Calculated properties

hydroxylated monoclinic HfO2(-111) surface (2.3 terminal OH/nm², 2.3 bridging OH/nm²), surface O atom (bonded to Hf, and to Sb of the adsorbate; accepting an H bond from O; level with the adsorbate-free surface's top heavy atom) beside the adsorbed product of the step O-H* + Sb(NMe2)3 → O-Sb(NMe2)2* + HNMe2, θ = 0.76 nm⁻²; PBEsol ΔSCF on r2SCAN+rVV10 geometries (remark: its lab check passed, but had no case like this; the product may have lower forms; less sure, as electrons probably drifted into a level that the hole pulls down); O 1s core ionization energy (relative to the vacuum level of the surface with no adsorbate, calibrated using one experimental peak) 535.61 eV; binding energy offset of the oxygen 1s photoemission peak from the substrate's own peak 0.26 eV
hydroxylated (001) surface of anatase TiO2 with 4.7 terminal OH groups per nm², O atom (in C8H19O3Ti; bonded to C and Ti; one of 2 alike) of the adsorbed product of the step O-Ti(OtBu)3* + H2O → O-Ti(OH)(OtBu)2* + tBuOH (earlier: Ti(OtBu)4 binds at O-H and loses OtBu as tBuOH), θ = 0.78 nm⁻²; HSE06 ΔSCF on r2SCAN+rVV10 geometries (remark: its lab check passed, but had no case like this; the real surface's full reconstruction is left out; the product may have lower forms); O 1s core ionization energy (relative to the vacuum level of the surface with no adsorbate, calibrated using one experimental peak) 536.51 eV; binding energy offset of the oxygen 1s photoemission peak from the substrate's own peak 0.76 eV
SiO2(101) (α-cristobalite, single SiOH: 4.9 nm⁻²), surface O atom (bonded to Si, and to Ru of the adsorbate; 0.4 Å below the adsorbate-free surface's top heavy atom) beside the adsorbed product of the step O-Ru(C5H5)* + HCOOH → O-Ru(O2CH)* + CpH (earlier: RuCp2 binds at O-H and loses Cp as CpH), θ = 0.61 nm⁻²; r2SCAN ΔSCF on r2SCAN+rVV10 geometries (remark: its lab check passed, but had no case like this; the product may have lower forms); O 1s core ionization energy (relative to the vacuum level of the surface with no adsorbate, calibrated using one experimental peak) 536.45 eV; binding energy offset of the oxygen 1s photoemission peak from the substrate's own peak -1.52 eV; O 1s initial-state shift vs. the substrate line -0.56 eV; final-state (screening) contribution to the O 1s binding energy shift from the substrate line -0.96 eV
am-Al2O3 with a surface OH concentration of 7.2 per nm², surface O atom (bonded to H and Al, and to Zr of the adsorbate; 0.5 Å below the adsorbate-free surface's top heavy atom) beside reacted Zr(NEtMe)4 (turned into C12H33N4Zr (with H from the slab, on O)), θ = 0.45 nm⁻²; HSE06 ΔSCF on r2SCAN+rVV10 geometries (remark: its lab check passed, but had no case like this; one small patch, and a learned potential made the glass; the surface is metastable, as it has a lower form; other products may be lower); O 1s core ionization energy (relative to the vacuum level of the surface with no adsorbate, calibrated using one experimental peak) 536.92 eV; binding energy offset of the oxygen 1s photoemission peak from the substrate's own peak 0.93 eV
clean monoclinic ZrO2(-111) surface, O atom (bonded to C, and to Zr of the surface) of intact adsorbed EtCOOH, θ = 0.75 nm⁻²; PBEsol ΔSCF on r2SCAN+rVV10 geometries (remark: its lab check passed, but had no case like this; at best metastable, as a reacted form is lower; a bond of the surface opens); O 1s core ionization energy (relative to the vacuum level of the surface with no adsorbate, calibrated using one experimental peak) 536.28 eV; binding energy offset of the oxygen 1s photoemission peak from the substrate's own peak 0.94 eV